- ordered Mg$_{0.2}$Zn$_{0.8}$S$_{0.8}$Te$_{0.2}$ (space group #160): hybrid DFT (HSE06) mean electron mass 0.20 m_e
- Co$_5$Hf (space group #65): TASK net moment 1.17 μB/atom
- Al$_6$CuRu (space group #225): DFT (PBEsol) (remark: without LO-TO splitting) top optical phonon 392 cm-1
- Pb2IrO3 (space group Immm): hybrid DFT (HSE06) volume 15.8 Å³/atom
- Co$_3$W$_2$MoV$_3$Ti$_3$ (space group #44): rev-vdW-DF2 density of states within about 0.4 eV of the Fermi level 0.818 states/eV per atom
- AlClBr$_2$ (space group #1): HSE06+D3(BJ) volume 24.8 Å³/atom
- ordered LaW$_2$Si$_{0.5}$Ge$_{1.5}$C (space group #107): rMS-RPBEl calculated band gap 0.00 eV
- Ga$_5$PBi$_2$Sb$_2$ (space group #160): hybrid DFT (HSE06) (remark: doubtful: it includes the strain energy of another functional's geometry) energy of formation -0.15 eV/atom
- Au$_3$Pt (space group #47): DFT (LDA) volume 16.3 Å³/atom
- NbTa$_2$Si$_3$C$_6$ (space group #156): r2SCAN-L density of states within about 0.4 eV of the Fermi level 0.344 states/eV per atom
- Pd$_2$PtZr (space group #123): DFT (LDA) energy of formation -0.96 eV/atom
- Cu$_3$Fe$_3$Sb$_2$As (space group #174): DFT (r2SCAN) (remark: not the ground state) density 7.658 g/cm³, mean distance to the nearest neighbour 2.482 Å, lattice constant a 6.381 Å, lattice constant c 4.161 Å, mean distance from the Cu site to its 10 nearest neighbours 2.729 Å